Calculated properties

Pd2Pt3Zn2 [C2/m, no. 12] by r2SCAN => number of electrons in occupied 4d states per Pd atom 9.4, occupied Pd 4d band center relative to the Fermi level -2.87 eV, number of electrons in occupied 5d states per Pt atom 9.1, occupied Pt 5d band center relative to the Fermi level -3.11 eV, number of electrons in occupied 3d states per Zn atom 10, occupied Zn 3d band center relative to the Fermi level -7.27 eV
Rb3TlTh2Se6 [C2/m, no. 12] by r2SCAN+rVV10 => number of electrons in occupied 4p states per Rb atom 6.0, Rb 4p-band center vs. VBM (occupied states) -11.02 eV, number of electrons in occupied 6s states per Tl atom 1.9, Tl 6s-band center vs. VBM (occupied states) -4.03 eV, number of electrons in occupied 6p states per Tl atom 1.0, number of electrons in occupied 6d states per Th atom 2.3
Fr4Sr3F10 [I4/mmm, no. 139] by r2SCAN => number of electrons in occupied 2p states per F atom 5.8, F 2p-band center vs. VBM (occupied states) -0.75 eV
FePd4Ag2 [R-3m, no. 166] by r2SCAN => number of electrons in occupied 3d states per Fe atom 6.5, occupied Fe 3d band center relative to the Fermi level -3.49 eV, number of electrons in occupied 4d states per Pd atom 9.4, occupied Pd 4d band center relative to the Fermi level -2.58 eV, number of electrons in occupied 4d states per Ag atom 9.9, occupied Ag 4d band center relative to the Fermi level -4.54 eV
ScMn2Ge2 [I4/mmm, no. 139] by r2SCAN => number of electrons in occupied 3d states per Sc atom 1.9, occupied Sc 3d band center relative to the Fermi level -1.92 eV, number of electrons in occupied 3d states per Mn atom 5.7, occupied Mn 3d band center relative to the Fermi level -2.73 eV, number of electrons in occupied 4s states per Ge atom 1.4, occupied Ge 4s band center relative to the Fermi level -9.50 eV
BaRh5P2 [Immm, no. 71] by r2SCAN => number of electrons in occupied 5p states per Ba atom 5.9, occupied Ba 5p band center relative to the Fermi level -12.95 eV, number of electrons in occupied 4d states per Rh atom 8.3, occupied Rh 4d band center relative to the Fermi level -2.51 eV, number of electrons in occupied 3p states per P atom 3.4, occupied P 3p band center relative to the Fermi level -5.27 eV
Nb7Co6 [R-3m] by r2SCAN => number of electrons in occupied 4d states per Nb atom 4.3, occupied Nb 4d band center relative to the Fermi level -2.31 eV, number of electrons in occupied 3d states per Co atom 7.8, occupied Co 3d band center relative to the Fermi level -2.31 eV
BaCo(PO4)F [P2_12_12_1, no. 19] by r2SCAN+U => number of electrons in occupied 2p states per O atom 5.1, O 2p-band center vs. VBM (occupied states) -3.31 eV, number of electrons in occupied 2p states per F atom 5.8, F 2p-band center vs. VBM (occupied states) -3.60 eV
Ba2PdAu3Sn4 [P-4m2] by r2SCAN => number of electrons in occupied 5s states per Sn atom 1.6, occupied Sn 5s band center relative to the Fermi level -7.30 eV, number of electrons in occupied 5p states per Sn atom 3.1, occupied Sn 5p band center relative to the Fermi level -2.80 eV
Pb3Te2Cl2 [C2/m, no. 12] by r2SCAN+rVV10 => number of electrons in occupied 6s states per Pb atom 2.0, Pb 6s-band center vs. VBM (occupied states) -7.49 eV, number of electrons in occupied 6p states per Pb atom 1.6, number of electrons in occupied 5s states per Te atom 1.8, Te 5s-band center vs. VBM (occupied states) -10.50 eV, number of electrons in occupied 5p states per Te atom 4.4
V3MnRu4 [Pmmm, no. 47] by r2SCAN => number of electrons in occupied 3d states per V atom 3.8, occupied V 3d band center relative to the Fermi level -2.92 eV, number of electrons in occupied 3d states per Mn atom 5.5, occupied Mn 3d band center relative to the Fermi level -3.09 eV, number of electrons in occupied 4d states per Ru atom 7.3, occupied Ru 4d band center relative to the Fermi level -3.43 eV
CeCoIn5 [P4/mmm, no. 123] by r2SCAN => number of electrons in occupied 5d states per Ce atom 2.6, occupied Ce 5d band center relative to the Fermi level -2.44 eV, number of electrons in occupied 4f states per Ce atom 1.1, occupied Ce 4f band center relative to the Fermi level -0.49 eV, number of electrons in occupied 3d states per Co atom 7.9, occupied Co 3d band center relative to the Fermi level -1.61 eV
C12H16FNO4 [P-1, no. 2] by r2SCAN+rVV10 => number of electrons in occupied 2p states per C atom 2.7, C 2p-band center vs. VBM (occupied states) -5.44 eV, number of electrons in occupied 1s states per H atom 0.7, H 1s-band center vs. VBM (occupied states) -5.93 eV, number of electrons in occupied 2p states per O atom 4.5, O 2p-band center vs. VBM (occupied states) -3.57 eV
Ce2Pt4BeSi3 [P-4m2, no. 115] by r2SCAN => number of electrons in occupied 5d states per Ce atom 2.3, occupied Ce 5d band center relative to the Fermi level -2.91 eV, number of electrons in occupied 4f states per Ce atom 1.1, occupied Ce 4f band center relative to the Fermi level -0.44 eV, number of electrons in occupied 5d states per Pt atom 8.9, occupied Pt 5d band center relative to the Fermi level -4.22 eV
In5Se [P4/mmm, no. 123] by r2SCAN => number of electrons in occupied 5s states per In atom 1.4, occupied In 5s band center relative to the Fermi level -4.29 eV, number of electrons in occupied 5p states per In atom 1.6, occupied In 5p band center relative to the Fermi level -3.69 eV, number of electrons in occupied 4p states per Se atom 4.4, occupied Se 4p band center relative to the Fermi level -3.08 eV
GdLuCu2Ge2 [P3m1, no. 156] by r2SCAN => number of electrons in occupied 4p states per Ge atom 3.3, occupied Ge 4p band center relative to the Fermi level -2.94 eV
RbFeBr3 [C2/c, no. 15] by r2SCAN+U+rVV10 => number of electrons in occupied 4p states per Rb atom 6.0, Rb 4p-band center vs. VBM (occupied states) -9.75 eV, number of electrons in occupied 3d states per Fe atom 6.2, Fe 3d-band center vs. VBM (occupied states) -3.47 eV, number of electrons in occupied 4p states per Br atom 5.6, Br 4p-band center vs. VBM (occupied states) -1.82 eV
Zr2Be2Al [P4/mbm, no. 127] by r2SCAN => number of electrons in occupied 4d states per Zr atom 2.9, occupied Zr 4d band center relative to the Fermi level -1.77 eV, number of electrons in occupied 3p states per Al atom 2.2, occupied Al 3p band center relative to the Fermi level -2.58 eV
CaLaMnFeO6 [Pc, no. 7] by r2SCAN+U => number of electrons in occupied 5d states per La atom 1.2, La 5d-band center vs. VBM (occupied states) -3.11 eV, number of electrons in occupied 4f states per La atom 0.2, La 4f-band center vs. VBM (occupied states) -2.11 eV, number of electrons in occupied 3d states per Mn atom 4.8, Mn 3d-band center vs. VBM (occupied states) -4.04 eV
Mg4ZrN4 [P-1] by r2SCAN => number of electrons in occupied 4d states per Zr atom 2.3, Zr 4d-band center vs. VBM (occupied states) -2.47 eV, number of electrons in occupied 2p states per N atom 4.7, N 2p-band center vs. VBM (occupied states) -1.78 eV
Tl3PuS3 [P2_1/m, no. 11] by r2SCAN+rVV10 => number of electrons in occupied 6s states per Tl atom 1.8, Tl 6s-band center vs. VBM (occupied states) -5.34 eV, number of electrons in occupied 6p states per Tl atom 1.0, number of electrons in occupied 6d states per Pu atom 2.0, number of electrons in occupied 5f states per Pu atom 5.3, Pu 5f-band center vs. VBM (occupied states) -0.80 eV
Nb6MnGa2 [P-62m] by r2SCAN => number of electrons in occupied 4p states per Ga atom 2.3, occupied Ga 4p band center relative to the Fermi level -2.50 eV
Sc6TeO12 [R-3, no. 148] by r2SCAN => number of electrons in occupied 3d states per Sc atom 1.2, Sc 3d-band center vs. VBM (occupied states) -2.30 eV, number of electrons in occupied 5s states per Te atom 0.7, Te 5s-band center vs. VBM (occupied states) -9.04 eV, number of electrons in occupied 5p states per Te atom 1.2, Te 5p-band center vs. VBM (occupied states) -5.23 eV
ScMgCo [I4mm, no. 107] by r2SCAN => number of electrons in occupied 3d states per Sc atom 2.1, occupied Sc 3d band center relative to the Fermi level -1.39 eV, number of electrons in occupied 3d states per Co atom 8.0, occupied Co 3d band center relative to the Fermi level -1.68 eV